At the LDA level, simple cubic germanium shows a second-order elastic constant C44 of 14.37 GPa, a Voigt-Reuss-Hill Poisson ratio ν_VRH of 0.344, a longitudinal acoustic velocity (polycrystalline average) of 4.261 km s⁻¹, a shear sound speed (polycrystalline) of 2.080 km s⁻¹ and a θD from elastic constants of 263.2 K. Measurements on Ge (Fd-3m) find a Poisson's ratio of 0.27 (298 K), a longitudinal speed of sound of 5400 m/s and a Debye temperature of 362 K (value at 0 K). Measurements on Ge (cubic, Fd-3m) find a transverse speed of sound of 3.207 km/s (0 K).
At the LDA level, Hg2SSe in R-3m (constrained to the Pb2SSe lattice) shows a second-order elastic constant C44 of 4.73 GPa.
At the MACE-MPA-0 (machine-learned potential) level, ScGa3O6 in R3 shows a second-order elastic constant C44 of 66.56 GPa, a Voigt-Reuss-Hill Poisson ratio ν_VRH of 0.319, a longitudinal acoustic velocity (polycrystalline average) of 7.113 km s⁻¹, a shear sound speed (polycrystalline) of 3.669 km s⁻¹ and a θD from elastic constants of 558.9 K.
According to PET-OMat-S (machine-learned potential), TaSiC2 in P3m1 has a second-order elastic constant C44 of 46.19 GPa, a Voigt-Reuss-Hill Poisson ratio ν_VRH of 0.311, a longitudinal acoustic velocity (polycrystalline average) of 6.216 km s⁻¹, a shear sound speed (polycrystalline) of 3.258 km s⁻¹ and a θD from elastic constants of 469.0 K.
At the PET-OMat-S+D3(BJ) (machine-learned potential) level, Ti3Si3N8 in R-3m shows a second-order elastic constant C44 of 73.57 GPa, a Voigt-Reuss-Hill Poisson ratio ν_VRH of 0.324, a longitudinal acoustic velocity (polycrystalline average) of 9.519 km s⁻¹, a shear sound speed (polycrystalline) of 4.856 km s⁻¹ and a θD from elastic constants of 762.3 K.
At the MACE-MPA-0 (machine-learned potential) level, Zr4AlN3 in P63/mmc shows a second-order elastic constant C44 of 112.0 GPa.
According to MACE-MPA-0 (machine-learned potential), Mn2CoPdGe2 in P-6m2 has a second-order elastic constant C44 of 30.20 GPa, a Voigt-Reuss-Hill Poisson ratio ν_VRH of 0.349, a longitudinal acoustic velocity (polycrystalline average) of 4.745 km s⁻¹, a shear sound speed (polycrystalline) of 2.285 km s⁻¹ and a θD from elastic constants of 318.8 K.
According to PET-OMat-S (machine-learned potential), CrMn3Ge4 in R3 has a second-order elastic constant C44 of 85.27 GPa.